Simulation summary

RPBE on r2SCAN+rVV10 geometries gives a polar Pca2_1 Hf$_{0.5}$Zr$_{0.5}$O$_2$(111) slab between the (0001) faces of two ruthenium electrodes shorted together (6 cation planes thick, ordered alloy, hcp Ru strained to fit the film, abrupt single-domain model, polarization counted from cubic fluorite, with W in place of all the outermost cations and 1 O added for each outermost cation at its top interface, at the bottom electrode) (remark: the same calculation in r2SCAN+rVV10 missed its lab check; includes any change in the interface's bonding) a switching-induced shift of the electron injection barrier (P away from minus toward the electrode) of -0.19 eV.
spin-polarized r2SCAN+rVV10 on geometries relaxed without spin gives the short-circuited TiN(111)/Pca2_1-Hf$_{0.5}$Zr$_{0.5}$O$_2$(001)/TiN(111) heterostructure with each electrode terminated by its Ti plane (8 cation planes thick, ordered alloy, rock-salt TiN strained to fit the film, abrupt single-domain model, polarization counted from cubic fluorite, with 1/6 O added for each outermost cation at its top interface, at the top electrode) (remark: the same calculation in r2SCAN+rVV10 missed its lab check; sensitive to spin; includes any change in the interface's bonding) a switching-induced shift of the electron injection barrier (P away from minus toward the electrode) of -0.11 eV.
PBEsol with a finer k-mesh on r2SCAN+rVV10 geometries predicts that a polar Pca2_1 Hf$_{0.5}$Zr$_{0.5}$O$_2$(001) slab between the (110) faces of two molybdenum electrodes shorted together (8 cation planes thick, ordered alloy, bcc Mo strained to fit the film, single domain, polarization counted from cubic fluorite, with Si in place of all the outermost cations at its top interface, at the bottom electrode) (remark: the same calculation in r2SCAN+rVV10 missed its lab check; an interface reacted; includes any change in the interface's bonding) has a switching-induced shift of the electron injection barrier (P away from minus toward the electrode) of 0.03 eV.
TASK on r2SCAN+rVV10 geometries gives a short-circuited metal-insulator-metal stack (metal: Pt(111), insulator: wurtzite Al$_{0.67}$Sc$_{0.33}$N(0001)) (t$_{FE}$ = 16 cation layers, ordered alloy (minority-cation zigzag chains), Pt (fcc) strained to the FE, abrupt interfaces, single domain) (remark: the same calculation in r2SCAN+rVV10 missed its lab check; includes any change in the interface's bonding) a switching-induced shift of the electron injection barrier (P away from minus toward the electrode) of -0.34 eV.